alpha-quartz SiO2 (P3221), C on O's site next to Ge on Si's site, charge -1, spin 1/2, about C1 symmetry, nucleus: O with 2 Si at 1.59 to 1.63 Å, 2.76 Å from the atom with the most spin by PBEsol on HSE06 geometries → isotropic ¹⁷O hyperfine coupling a -7.03 MHz, axial ¹⁷O hyperfine coupling b (A∥ = a + 2b) -1.52 MHz, quadrupole coupling eQVzz/h of ¹⁷O -4.86 MHz, net spin on the atom (in its Voronoi cell) 0.010 electrons
m-HfO2, carbon in an interstitial position (C_i), charge +3, spin 1/2, about C1 symmetry, nucleus: O with 1 C at 1.36 Å and 3 Hf at 2.19 to 2.33 Å, 1.36 Å from the atom with the most spin by r2SCAN on HSE06 geometries (remark: this charge is never the stable one; in a test radical the isotropic part was over 25% off the all-electron value) → isotropic ¹⁷O hyperfine coupling a -42.7 MHz, axial ¹⁷O hyperfine coupling b (A∥ = a + 2b) -18.3 MHz
alpha-Al2O3 (R-3c), C on O's site, charge +3, spin 1/2, about C1 symmetry, nucleus: O with 4 Al at 1.85 to 1.97 Å, 2.52 Å from the atom with the most spin by PBEsol on HSE06 geometries → isotropic ¹⁷O hyperfine coupling a -12.7 MHz, axial ¹⁷O hyperfine coupling b (A∥ = a + 2b) -8.65 MHz, quadrupole coupling eQVzz/h of ¹⁷O 2.50 MHz, net spin on the atom (in its Voronoi cell) 0.051 electrons